Computed values

isolated Cu adatom on 2 ML of pseudomorphic Ir on Ru(0001) / r2SCAN+rVV10 (remark: the program warned about an electronic state; the added element's arrangement is assumed) / distance to the nearest Ir atom (at the easiest hop's saddle): 2.41 Å / height above the clean surface's outermost atom (at the easiest hop's saddle): 1.95 Å / Bader charge (at the easiest hop's saddle): 0.32 e / magnitude of its Hirshfeld spin moment (at the easiest hop's saddle): 0.00 μB
single Ir adatom on Ir(111) with 25% of the surface-layer atoms replaced by Bi / r2SCAN+rVV10 (remark: the adatom is metastable, as it's lower once it enters or rearranges the surface; the added element's arrangement is assumed) / distance to the nearest Ir atom (at its lowest site): 2.49 Å / height above the clean surface's outermost atom (at its lowest site): 0.83 Å / Bader charge (at its lowest site): -0.30 e / magnitude of its Hirshfeld spin moment (at its lowest site): 0.40 μB
single Cu adatom on the W(110) surface whose outermost layer is one-quarter Ir / r2SCAN+rVV10 (remark: the added element's arrangement is assumed) / distance to the nearest Ir atom (at its lowest site): 2.46 Å / height above the clean surface's outermost atom (at its lowest site): 1.72 Å / Bader charge (at its lowest site): -0.12 e / magnitude of its Hirshfeld spin moment (at its lowest site): 0.00 μB
isolated Cu adatom on 2 ML of pseudomorphic Ir on Rh(111) / DFT-PBEsol (remark: the added element's arrangement is assumed) / distance to the nearest Ir atom (at the easiest hop's saddle): 2.42 Å / height above the clean surface's outermost atom (at the easiest hop's saddle): 1.98 Å / Bader charge (at the easiest hop's saddle): 0.27 e / magnitude of its Hirshfeld spin moment (at the easiest hop's saddle): 0.00 μB